crystal & symmetry & system & method & atomic volume [Å³ per atom] \\
\hline
TiFeO4 & C222 & -1.5% uniaxial strain along [110] & PET-OMat-S (machine-learned potential) & 11.6 \\